Ti(NH3)I3 on the N/Ti-terminated (100) surface of TiN
functional: rev-vdW-DF2
shortest interfacial Ti–N bond, adsorbate Ti to surface N: 1.95 Å
shortest Ti(adsorbate)–Ti(surface) bond length: 3.00 Å
shortest interfacial I–Ti bond, adsorbate I to surface Ti: 2.90 Å
shortest interfacial N–Ti bond, adsorbate N to surface Ti: 2.59 Å
d_max(Ti-I) within the adsorbate: 2.78 Å
d(Ti–N) in the adsorbate: 2.34 Å